First-principles data

With DD-PBE0 on HSE06 geometries, we obtain for an In atom occupying an Al lattice site ($\mathrm{In_{Al}}$) in alpha-alumina (R$\bar{3}$c) (-1 charge state, S = 1/2, symmetry close to C3) (remark: this charge is never the stable one) a net spin magnetization summed over all Al sites of 0.04 electrons, a net spin magnetization summed over all In sites of 0.41 electrons and a net spin magnetization summed over all O sites of 0.55 electrons.